gas-phase reaction CuCp(C2H4) → CuCp + C2H4 by a collision-limit estimate on ωB97M-V//PBE0-D3(BJ) (remark: not checked against measurements; unsure, as CCSD(T) disagrees) => log10 k_∞ (s⁻¹), upper bound, 200 °C -0.6, log10 k_∞ (s⁻¹), upper bound, 300 °C 2.5, log10 k_∞ (s⁻¹), upper bound, 400 °C 4.6
the gas-phase reaction HfCl3(Me-amd) → HfCl3 + Me-amd, Me-amd: N,N'-dimethylacetamidinato by a collision-limit estimate on ωB97M-V//PBE0-D3(BJ) (remark: not checked against measurements; unsure, as CCSD(T) disagrees) => log10 k_∞ (s⁻¹), upper bound, 200 °C -35.5, log10 k_∞ (s⁻¹), upper bound, 300 °C -26.0, log10 k_∞ (s⁻¹), upper bound, 400 °C -19.4
gas-phase reaction MoCl3 → MoCl2 + Cl by a collision-limit estimate on ωB97M-V//PBE0-D3(BJ) (remark: not checked against measurements) => log10 k_∞ (s⁻¹), upper bound, 200 °C -25.3, log10 k_∞ (s⁻¹), upper bound, 300 °C -18.0, log10 k_∞ (s⁻¹), upper bound, 400 °C -12.8
gas-phase reaction Ti(NMe2)3(OiPr) → Ti(NMe2)3 + OiPr by a collision-limit estimate on ωB97M-V//PBE0-D3(BJ) (remark: not checked against measurements; unsure, as CCSD(T) disagrees) => log10 k_∞ (s⁻¹), upper bound, 200 °C -28.3, log10 k_∞ (s⁻¹), upper bound, 300 °C -19.9, log10 k_∞ (s⁻¹), upper bound, 400 °C -14.0
gas-phase reaction Ga(nacnac) → Ga + nacnac, nacnac: N,N'-dimethyl-2,4-pentanediiminato by a collision-limit estimate on CCSD(T)//PBE0-D3(BJ) (remark: not checked against measurements) => log10 k_∞ (s⁻¹), upper bound, 200 °C -24.9, log10 k_∞ (s⁻¹), upper bound, 300 °C -17.4, log10 k_∞ (s⁻¹), upper bound, 400 °C -12.1
the gas-phase reaction SiBr(OMe)3 → Si(OMe)3 + Br by a collision-limit estimate on ωB97M(2)//PBE0-D3(BJ) (remark: not checked against measurements) => log10 k_∞ (s⁻¹), upper bound, 200 °C -30.4, log10 k_∞ (s⁻¹), upper bound, 300 °C -22.1, log10 k_∞ (s⁻¹), upper bound, 400 °C -16.3
gas-phase reaction BiH2Et → BiH2 + Et by a collision-limit estimate on r²SCAN-D4//PBE0-D3(BJ) (remark: not checked against measurements) => log10 k_∞ (s⁻¹), upper bound, 200 °C 0.2, log10 k_∞ (s⁻¹), upper bound, 300 °C 3.4, log10 k_∞ (s⁻¹), upper bound, 400 °C 5.7
gas-phase reaction BMe2(OtBu) → BMe2 + OtBu by a collision-limit estimate on PBE0-D3(BJ) (remark: not checked against measurements) => log10 k_∞ (s⁻¹), upper bound, 200 °C -39.4, log10 k_∞ (s⁻¹), upper bound, 300 °C -29.0, log10 k_∞ (s⁻¹), upper bound, 400 °C -21.8
the gas-phase reaction Hf(nPr)(NMe2)3 → Hf(NMe2)3 + nPr by a collision-limit estimate on CCSD(T)//PBE0-D3(BJ) (remark: not checked against measurements) => log10 k_∞ (s⁻¹), upper bound, 200 °C -14.7, log10 k_∞ (s⁻¹), upper bound, 300 °C -8.6, log10 k_∞ (s⁻¹), upper bound, 400 °C -4.4
gas-phase reaction NiMe2(tmeda) → NiMe2 + tmeda, tmeda: tetramethylethylenediamine by a collision-limit estimate on PBE0-D3(BJ) (remark: not checked against measurements; a ground state's spin is unsure) => log10 k_∞ (s⁻¹), upper bound, 200 °C 3.5, log10 k_∞ (s⁻¹), upper bound, 300 °C 6.5, log10 k_∞ (s⁻¹), upper bound, 400 °C 8.6
the gas-phase reaction TaCl4(hmds) → TaCl4 + hmds, hmds: bis(trimethylsilyl)amido by a collision-limit estimate on PBE0-D3(BJ) (remark: not checked against measurements) => log10 k_∞ (s⁻¹), upper bound, 200 °C -18.2, log10 k_∞ (s⁻¹), upper bound, 300 °C -11.2, log10 k_∞ (s⁻¹), upper bound, 400 °C -6.3
gas-phase reaction AlMe3(SMe2) → AlMe3 + Me2S by a collision-limit estimate on PBE0-D3(BJ) (remark: not checked against measurements) => log10 k_∞ (s⁻¹), upper bound, 200 °C 9.5, log10 k_∞ (s⁻¹), upper bound, 300 °C 10.9, log10 k_∞ (s⁻¹), upper bound, 400 °C 11.8
the gas-phase reaction Hf(NHEt)(NMe2)3 → Hf(NMe2)3 + NHEt by a collision-limit estimate on ωB97M(2)//PBE0-D3(BJ) (remark: not checked against measurements) => log10 k_∞ (s⁻¹), upper bound, 200 °C -27.2, log10 k_∞ (s⁻¹), upper bound, 300 °C -19.1, log10 k_∞ (s⁻¹), upper bound, 400 °C -13.4
the gas-phase reaction AlEtCl2 → AlCl2 + Et by a collision-limit estimate on PBE0-D3(BJ) (remark: not checked against measurements) => log10 k_∞ (s⁻¹), upper bound, 200 °C -15.0, log10 k_∞ (s⁻¹), upper bound, 300 °C -9.0, log10 k_∞ (s⁻¹), upper bound, 400 °C -4.8
gas-phase reaction Y(MeCp)3 → Y(MeCp)2 + MeCp by a collision-limit estimate on CCSD(T)//PBE0-D3(BJ) (remark: not checked against measurements; the program warned about an electronic state) => log10 k_∞ (s⁻¹), upper bound, 200 °C -22.9, log10 k_∞ (s⁻¹), upper bound, 300 °C -15.2, log10 k_∞ (s⁻¹), upper bound, 400 °C -9.8
gas-phase reaction BH3(thf) → BH3 + THF, thf: tetrahydrofuran by a collision-limit estimate on CCSD(T)//PBE0-D3(BJ) (remark: not checked against measurements) => log10 k_∞ (s⁻¹), upper bound, 200 °C 8.3, log10 k_∞ (s⁻¹), upper bound, 300 °C 9.9, log10 k_∞ (s⁻¹), upper bound, 400 °C 11.0
gas-phase reaction Ge(iPr-amd)2 → Ge(iPr-amd) + iPr-amd, iPr-amd: N,N'-diisopropylacetamidinato by a collision-limit estimate on r²SCAN-D4//PBE0-D3(BJ) (remark: not checked against measurements) => log10 k_∞ (s⁻¹), upper bound, 200 °C -7.2, log10 k_∞ (s⁻¹), upper bound, 300 °C -2.0, log10 k_∞ (s⁻¹), upper bound, 400 °C 1.6
gas-phase reaction [Sn(NH2)2]2 → 2 Sn(NH2)2 by a collision-limit estimate on ωB97M(2)//PBE0-D3(BJ) (remark: not checked against measurements) => log10 k_∞ (s⁻¹), upper bound, 200 °C 4.3, log10 k_∞ (s⁻¹), upper bound, 300 °C 7.0, log10 k_∞ (s⁻¹), upper bound, 400 °C 8.9
gas-phase reaction [LaI3]2 → 2 LaI3 by a collision-limit estimate on ωB97M(2)//PBE0-D3(BJ) (remark: not checked against measurements) => log10 k_∞ (s⁻¹), upper bound, 200 °C -3.7, log10 k_∞ (s⁻¹), upper bound, 300 °C 0.4, log10 k_∞ (s⁻¹), upper bound, 400 °C 3.3
gas-phase reaction TiBr(NMe2)3 → Ti(NMe2)3 + Br by a collision-limit estimate on r²SCAN-D4//PBE0-D3(BJ) (remark: not checked against measurements) => log10 k_∞ (s⁻¹), upper bound, 200 °C -30.6, log10 k_∞ (s⁻¹), upper bound, 300 °C -22.2, log10 k_∞ (s⁻¹), upper bound, 400 °C -16.4
gas-phase reaction Pb(OH)4 → Pb(OH)3 + OH by a collision-limit estimate on CCSD(T)//PBE0-D3(BJ) (remark: not checked against measurements) => log10 k_∞ (s⁻¹), upper bound, 200 °C -9.8, log10 k_∞ (s⁻¹), upper bound, 300 °C -5.0, log10 k_∞ (s⁻¹), upper bound, 400 °C -1.6
the gas-phase reaction SiEt(NMe2)3 → Si(NMe2)3 + Et by a collision-limit estimate on ωB97M-V//PBE0-D3(BJ) (remark: not checked against measurements) => log10 k_∞ (s⁻¹), upper bound, 200 °C -20.9, log10 k_∞ (s⁻¹), upper bound, 300 °C -13.6, log10 k_∞ (s⁻¹), upper bound, 400 °C -8.6
gas-phase reaction WOF4(AsH3) → WOF4 + AsH3 by a collision-limit estimate on CCSD(T)//PBE0-D3(BJ) (remark: not checked against measurements) => log10 k_∞ (s⁻¹), upper bound, 200 °C 12.0, log10 k_∞ (s⁻¹), upper bound, 300 °C 12.7
the gas-phase reaction BaI2 → BaI + I by a collision-limit estimate on r²SCAN-D4//PBE0-D3(BJ) (remark: not checked against measurements) => log10 k_∞ (s⁻¹), upper bound, 200 °C -24.9, log10 k_∞ (s⁻¹), upper bound, 300 °C -17.9, log10 k_∞ (s⁻¹), upper bound, 400 °C -12.9